According to HSE06, NbVSi(0 0 1) surface (space group Pnma) (slab thickness = 3.9 Å) has a D(E) averaged from about 0.2 eV below to about 0.2 eV above E_F of 0.551 states/eV per atom.

According to HISS, MgY4Te5(1 0 0) surface (space group I4/m) (slab thickness = 9.6 Å) has a D(E) averaged from about 0.2 eV below to about 0.2 eV above E_F of 0.403 states/eV per atom.

According to r²SCAN, BaPdCuGa (space group R3m) has a D(E) averaged from about 0.2 eV below to about 0.2 eV above E_F of 0.584 states/eV per atom and a ⟨v_F⟩ of 5.277 10⁵ m/s.

According to HSE06, Y3IrO(1 0 0) surface (space group Cmcm) (slab thickness = 3.7 Å) (remark: doubtful) has a D(E) averaged from about 0.2 eV below to about 0.2 eV above E_F of 0.622 states/eV per atom.

According to PBEsol, Mg8Bi(1 0 0) surface (space group I4/mmm) (slab thickness = 19.4 Å) (remark: doubtful) has a D(E) averaged from about 0.2 eV below to about 0.2 eV above E_F of 0.397 states/eV per atom.

At the LDA level, a film with its surfaces parallel to the (10-10) planes of MgSc3In2 (~9 Å thick ({211} of the parent cubic lattice), outermost In replaced by Ga) shows a D(E) averaged from about 0.2 eV below to about 0.2 eV above E_F of 1.087 states/eV per atom.

According to SOGGA, WRuCu2Al6(0 1 0) surface (space group Amm2) (slab thickness = 4.3 Å) (remark: doubtful) has a D(E) averaged from about 0.2 eV below to about 0.2 eV above E_F of 0.482 states/eV per atom.

According to HSE06, the (110) surface of RuPt5 (space group P4/mmm) (5.8 Å film) (remark: doubtful) has a D(E) averaged from about 0.2 eV below to about 0.2 eV above E_F of 0.888 states/eV per atom.

According to PBEsol, MgNiSi(0 1 0) surface (space group Pnma) (slab thickness = 9.9 Å) has a D(E) averaged from about 0.2 eV below to about 0.2 eV above E_F of 0.436 states/eV per atom.

According to PBEsol, BaGa(1 0 0) surface (space group I4/mmm) (slab thickness = 14.6 Å) has a D(E) averaged from about 0.2 eV below to about 0.2 eV above E_F of 0.949 states/eV per atom.

According to HSE06, PdAuIn2(1 1 0) surface (space group Fm-3m) (slab thickness = 11.7 Å) (remark: doubtful) has a D(E) averaged from about 0.2 eV below to about 0.2 eV above E_F of 0.260 states/eV per atom.

At the PBEsol level, SrZnIn2Sn(1 0 0) surface (space group I4mm) (slab thickness = 4.7 Å) (remark: doubtful) shows a D(E) averaged from about 0.2 eV below to about 0.2 eV above E_F of 0.650 states/eV per atom.

At the r²SCAN level, Sc2AgGa2(1 0 0) surface (space group P4/mbm) (slab thickness = 13.4 Å) shows a D(E) averaged from about 0.2 eV below to about 0.2 eV above E_F of 0.783 states/eV per atom.

According to BLYP, SrMg2SnSi (space group I4mm) has a D(E) averaged from about 0.2 eV below to about 0.2 eV above E_F of 0.311 states/eV per atom.

At the PBEsol level, a film with its surfaces parallel to the (111) planes of La6CSb2 (thickness t ≈ 12 Å (ordered-cell indices), Y substitution at the outermost La sites) shows a D(E) averaged from about 0.2 eV below to about 0.2 eV above E_F of 1.140 states/eV per atom.

According to WC, the (010) surface of TaRhGe (space group Pnma) (7.7 Å film) has a D(E) averaged from about 0.2 eV below to about 0.2 eV above E_F of 0.787 states/eV per atom.

At the HISS level, Mg5Pt2(0 0 1) surface (space group C2/c) (slab thickness = 7.5 Å) shows a D(E) averaged from about 0.2 eV below to about 0.2 eV above E_F of 0.339 states/eV per atom.

According to rVV10, Ta4W(1 0 0) surface (space group I4/m) (slab thickness = 3.6 Å) has a D(E) averaged from about 0.2 eV below to about 0.2 eV above E_F of 1.292 states/eV per atom.

According to HSEsol, the (11-20) surface of Nb4InC2Se (space group P-6m2) (4.8 Å film) has a D(E) averaged from about 0.2 eV below to about 0.2 eV above E_F of 0.326 states/eV per atom.

According to r²SCAN, BaPt4Si4(0 0 1) surface (space group I4/m) (slab thickness = 9.2 Å) has a D(E) averaged from about 0.2 eV below to about 0.2 eV above E_F of 0.343 states/eV per atom.

At the LDA level, the (010) surface of Ru3Ga2Al (space group Cmmm) (19.0 Å film) shows a D(E) averaged from about 0.2 eV below to about 0.2 eV above E_F of 0.957 states/eV per atom.

According to HSE06, HfTa2C2 (space group Immm) has a D(E) averaged from about 0.2 eV below to about 0.2 eV above E_F of 0.243 states/eV per atom.

At the HSE06 level, GaSn2Sb(1 1 0) surface (space group I-42d) (slab thickness = 6.7 Å) shows a D(E) averaged from about 0.2 eV below to about 0.2 eV above E_F of 0.164 states/eV per atom.

At the TASK level, Mg6Ir2Ag (space group P-3m1) shows a D(E) averaged from about 0.2 eV below to about 0.2 eV above E_F of 0.368 states/eV per atom.